sodium silver chloride NaAg2Cl3 (space group I4/mmm, #139); WC; theoretical Eg (direct) 2.576 eV
ordered HgBr1.5I0.5 (space group Cm, #8); SevenNet-l3i5+D3(BJ) (machine-learned potential); VRH shear modulus G 4.87 GPa; VRH-averaged elastic modulus E 12.37 GPa; Poisson's ratio νH in the Hill approximation 0.271
CsCuSe (space group Cmcm); optPBE-vdW; effective mass of electrons 0.40 m_e
SrH2CdO2Cl2 (space group P3m1, #156); r2SCAN meta-GGA; effective mass of electrons 0.46 m_e
In2YCsBr5Cl (space group P1, #1); HSE06 hybrid DFT (remark: doubtful); effective mass of electrons 1.10 m_e
YLuO3 (space group Pnma), +3% biaxial strain in the (001) plane; r2SCAN meta-GGA; longest center-to-vertex distance in the Y coordination polyhedron 2.579 Å; lattice strain Δd/d0 of the (001) planes -2.445 %
AlZr3 intermetallic (space group P-6m2, #187); r2SCAN meta-GGA; theoretical band gap Eg 0.00 eV; vs measured: AlZr3 (Pm-3m): band gap 0 eV (a metal, no gap)
PbSnS2 (space group P63mc); HSE06 hybrid DFT; theoretical band gap Eg 1.15 eV; vs measured: PbSnS2 (Pnma): optical gap 1.05 eV